DFT results

Q: What does r2SCAN+rVV10//rev-vdW-DF2 give for the elementary step cyclo[CCHCHCHCH]_ads → cyclo[CCCHCHCH]_ads + H_ads at the Al-terminated Al3Ti(110) surface (remark: the same calculation in rev-vdW-DF2 missed its lab check)?
A: The forward barrier Ea,fwd, referenced to the adsorbed reactant is 1.07 eV.